Simulation summary

hybrid DFT (HSE06) predicts that Zn on Sn's site in rutile SnO2 (space group P42/mnm) (charge +2, spin 2, about C2v symmetry, nucleus: O with 1 Zn at 2.08 Å and 2 Sn at 2.19 Å, 2.9 Å from the atom with the most spin, mean of 2 alike) (remark: a lower, rearranged state exists) has a ¹⁷O isotropic hyperfine coupling constant of -13.0 MHz, an A_dip(¹⁷O) (A∥ = A_iso + 2A_dip) of -32.5 MHz, a CQ(¹⁷O) of -13.5 MHz, an electric field gradient asymmetry parameter of 0.04, a Voronoi spin population of the atom of 0.907 electrons and an integrated s spin density inside the atomic PAW sphere of 0.013 electrons.
RPBE on rescaled rev-vdW-DF2 geometries predicts that substitutional Zr at the Si site 1.4 Å below the Si-terminated (011) surface of MnP-type RhSi (crystal axes b, a, c in order of increasing length) (remark: the same calculation in rev-vdW-DF2 missed its lab check on pure metals; a whole plane shifted sideways, so it may depend on the slab's size; reference state: a whole plane shifted sideways, so it may depend on the slab's size) has a segregation energy relative to the equivalent site 4.2 Å below the surface (negative if this site is favored) of -0.09 eV.
HSE06+D3(BJ)//r2SCAN+rVV10 predicts that a single Ni adatom on bare InP(110) (remark: the same calculation in r2SCAN+rVV10 missed its lab check on metal adatoms; the adatom is metastable, as it's lower once it enters or rearranges the surface; it lies within the top layers, so is no ordinary adatom) has an adsorption energy relative to the free atom (negative = bound) of -2.760 eV.
r2SCAN+rVV10 gives the reaction Ca-O + HF → Ca-F + H-O of one molecule with one Ca-O bond in amorphous CaMgSi2O6 (at one 2.26 Å bond picked as typical, with the attacked Ca bonded to 6 O, and the leaving O to 1 Si and 3 Ca at angles of 90°, 117° and 127° to the bond, in the product) (remark: a learned potential made the glass; other bonds change too; the molecule falls apart with no barrier; the attacked bond doesn't fully break) a partial charge of the attacked calcium from Bader analysis of 1.64 e, a QTAIM charge of the leaving O atom of -1.52 e, a Bader charge on the F atom of the molecule of -0.83 e and a Bader charge of the transferred hydrogen of 0.68 e.
r2SCAN with half a core hole gives an O atom (neighbours Ga at 1.82 Å (which has 4 O), Zn at 2.01 Å (4 O), In at 2.28 Å (5 O), In at 2.46 Å (6 O); 3.28 Å from the defect) at an O vacancy (charge +2; the missing O was bonded to 3 In; nearest metals In at 2.3 Å, In at 2.4 Å, In at 2.5 Å, Zn at 3.2 Å and In at 3.4 Å) in amorphous indium gallium zinc oxide with an atomic ratio of In:Ga:Zn = 2:1:2 (1 eV broadening applied, energy calibrant: measured ZnO peak) (remark: not checked against measurements; a learned potential made the glass; includes a lasting rearrangement of the glass) a cross section at the 1st of 2 maxima in the O K-edge NEXAFS spectrum of 1.15 Mb and a maximum cross-section σ_max of O K-edge absorption peak 2 of 2 of 0.96 Mb.
DFT (r2SCAN) predicts that metallic rhodium (space group Fm-3m, cubic) (under (001)[110] shear, all other stress components relaxed) (remark: past the first instability in r2SCAN) has a deformation energy (14% strain in shear) of 148.1 meV/atom, a deformation energy (17.5% strain in shear) of 216.2 meV/atom, a deformation energy (18.6% strain in shear) of 237.5 meV/atom, a deformation energy (21% strain in shear) of 286.8 meV/atom and a deformation energy (24.5% strain in shear) of 352.6 meV/atom.
LAK on r2SCAN geometries predicts that a Ga atom (bonded to 4 O; 1.84 Å from the defect) at an O vacancy (charge +2; the missing O was bonded to 1 Ga and 3 Zn; nearest metals Ga at 1.8 Å, Zn at 2.0 Å, Zn at 2.3 Å, Zn at 2.5 Å and Ga at 2.9 Å) in amorphous indium gallium zinc oxide with an atomic ratio of In:Ga:Zn = 1:1:4 (remark: such values missed their lab check; a learned potential made the glass) has a ⁷¹Ga quadrupole coupling constant (C_Q) of -23.2 MHz.
rev-vdW-DF2 predicts that an ordered monolayer of the thiol C11H24OS (R-SH → RS* + ½ H2, R = 11-hydroxyundecyl) on (111) face of bare platinum (packing density 4.28 molecules/nm², 2 per supercell) (remark: this kind of calculation missed its lab check) has an adlayer thickness from the outermost atom of the uncoated surface to that of the adsorbates, disregarding hydrogen of 13.3 angstrom.